Simulation summary

rVV10 run on α-ZrSi [Pnma] finished: electronic density of states near the Fermi level (within about 0.2 eV) = 0.257 states/eV per atom